* (212) twin plane boundary in C11b-phase WSi₂: r²SCAN + Landauer transport (remark: this method missed its lab check on pure metals' clean boundaries; sensitive to the cell, as the crystal has few channels; may not be converged) area-specific resistance 15.3 fΩ m², average electron reflection coefficient 68.7 %, Landauer G/A 0.04498 ×10¹⁵ S/m²
* body-centred cubic Mo(110) / S / body-centred cubic Mo(110) stack with S at 3.6 × 10¹⁴ cm⁻², stacking from bottom to top, close-packed rows parallel: PBEsol + Landauer transport (remark: the same calculation in r2SCAN missed its lab check on sharp joins of pure metals; an idealized interface) area-specific resistance 0.619 fΩ m², average electron reflection coefficient 42.5 %, Landauer G/A 0.6868 ×10¹⁵ S/m²
* metal/barrier/metal stack of bcc Mo(110), 7 atomic planes of Ta-terminated NaCl-structure TaN(111), and bcc Mo(110), stack listed bottom to top, 6:5:6 surface unit cells, maximum strain 0.9%, twist between close-packed rows of successive crystals 19° then 19°: r²SCAN + Landauer transport (remark: this method missed its lab check on sharp joins of pure metals; an idealized interface) area-specific resistance 2.04 fΩ m², average electron reflection coefficient 70.5 %, Landauer G/A 0.3464 ×10¹⁵ S/m²
* (33-61) twin boundary of MoP with the WC structure: PBEsol + Landauer transport (remark: the same calculation in r2SCAN missed its lab check on pure metals' clean boundaries) area-specific resistance 2.43 fΩ m², average electron reflection coefficient 60.3 %, Landauer G/A 0.2479 ×10¹⁵ S/m²
* bcc Mo(110) / fluorite PtAl2(110) junction, bottom layer named first, 14:4 surface-cell coincidence, residual strain ≤ 2.5%, close-packed rows at 14° to those of the preceding crystal: LAK + Landauer transport (remark: the same calculation in r2SCAN missed its lab check on sharp joins of pure metals; an idealized interface) area-specific resistance 1.69 fΩ m², mean electron reflection probability for incidence from the lower Mo 66.8 %, mean interface reflection probability for electrons from the upper PtAl₂ 58.7 %, Landauer G/A 0.3716 ×10¹⁵ S/m²
* the Si-rich antiphase boundary on (1 1 1) with displacement vector 1/2[1 0 0] in fluorite CoSi2: PBEsol + Landauer transport (remark: the same calculation in r2SCAN missed its lab check on pure metals' clean boundaries) area-specific resistance 0.758 fΩ m², average electron reflection coefficient 38.7 %, Landauer G/A 0.5103 ×10¹⁵ S/m²
* asymmetric 92° grain boundary (1 1 1)/(-1 5 -4) in C49 ZrSi2: r²SCAN + Landauer transport (remark: this method missed its lab check on pure metals' clean boundaries; a lower structure may exist) area-specific resistance 4.56 fΩ m², mean electron reflection probability for incidence from the (1 1 1) grain 59.7 %, mean electron reflection probability for incidence from the (-1 5 -4) grain 62.9 %, Landauer G/A 0.1345 ×10¹⁵ S/m²
* Σ33 (225)[1-10] symmetric tilt grain boundary in bcc Ta: PBEsol + Landauer transport (remark: the same calculation in r2SCAN missed its lab check; may depend on the cell's size) area-specific resistance 0.649 fΩ m², average electron reflection coefficient 53.6 %, Landauer G/A 0.8263 ×10¹⁵ S/m²
* (20-25) twin boundary of TaN with the WC structure: LAK + Landauer transport (remark: the same calculation in r2SCAN missed its lab check on pure metals' clean boundaries; sensitive to the cell, as the crystal has few channels) area-specific resistance 103 fΩ m², average electron reflection coefficient 67.6 %, Landauer G/A 0.006547 ×10¹⁵ S/m²
* fcc Cu(111) / D022 Al3Nb(112) junction, bottom layer named first, 15:3 surface-cell coincidence, residual strain ≤ 2.1%, close-packed rows at 11° to those of the preceding crystal: PBEsol + Landauer transport (remark: the same calculation in r2SCAN missed its lab check on sharp joins of pure metals; an idealized interface; sensitive to the cell, as the crystal has few channels) area-specific resistance 6.46 fΩ m², mean electron reflection probability for incidence from the lower Cu 92.2 %, mean interface reflection probability for electrons from the upper Al₃Nb 20.1 %, Landauer G/A 0.08687 ×10¹⁵ S/m²
* bcc Mo(110) / 4 atomic planes of fcc Rh(111) / bcc Mo(110) junction, stack listed bottom to top, 5:6:5 surface unit cells, maximum strain 2.8%, twist between close-packed rows of successive crystals 19° then 19°: LAK + Landauer transport (remark: the same calculation in r2SCAN missed its lab check on sharp joins of pure metals; an idealized interface) area-specific resistance 1.85 fΩ m², average electron reflection coefficient 66.9 %, Landauer G/A 0.3605 ×10¹⁵ S/m²
* hcp Ru(0001) / I4/mmm Al4Ca(100) junction, bottom layer named first, 29:4 surface-cell coincidence, residual strain ≤ 2.2%, close-packed rows at 9° to those of the preceding crystal: PBEsol + Landauer transport (remark: the same calculation in r2SCAN missed its lab check on sharp joins of pure metals; an idealized interface) area-specific resistance 2.58 fΩ m², mean electron reflection probability for incidence from the lower Ru 84.8 %, mean interface reflection probability for electrons from the upper Al₄Ca 44.6 %, Landauer G/A 0.2510 ×10¹⁵ S/m²
* the Σ7 (321)[-111] symmetric tilt grain boundary in rock-salt TaC: PBEsol + spin-orbit coupling + Landauer transport (remark: the same calculation in r2SCAN missed its lab check on pure metals' clean boundaries) area-specific resistance 1.43 fΩ m², average electron reflection coefficient 61.0 %, Landauer G/A 0.4272 ×10¹⁵ S/m²
* bcc W(110) / 1 atomic plane of bcc Ta(110) / bcc W(110) junction, lowest layer listed first, strain within 2.7%, close-packed rows parallel: PBEsol + Landauer transport (remark: the same calculation in r2SCAN missed its lab check on sharp joins of pure metals; an idealized interface) area-specific resistance 0.706 fΩ m², average electron reflection coefficient 38.0 %, Landauer G/A 0.5382 ×10¹⁵ S/m²
* asymmetric 35.4° grain boundary (1 -4 1)/(-11 -4 5) (Σ27) in CsCl-type NiAl: r²SCAN + Landauer transport (remark: this method missed its lab check on pure metals' clean boundaries) area-specific resistance 0.696 fΩ m², mean electron reflection probability for incidence from the (1 -4 1) grain 40.7 %, mean electron reflection probability for incidence from the (-11 -4 5) grain 42.2 %, Landauer G/A 0.5951 ×10¹⁵ S/m²
* hcp Ru(0001) / W-terminated W5Si3-type W5Si3(110) junction, bottom layer named first, 16:3 surface-cell coincidence, residual strain ≤ 0.9%, close-packed rows at 9° to those of the preceding crystal: PBEsol + spin-orbit coupling + Landauer transport (remark: the same calculation in r2SCAN missed its lab check on sharp joins of pure metals; an idealized interface; a lower structure may exist) area-specific resistance 2.30 fΩ m², mean electron reflection probability for incidence from the lower Ru 83.8 %, mean interface reflection probability for electrons from the upper W₅Si₃ 39.8 %, Landauer G/A 0.2681 ×10¹⁵ S/m²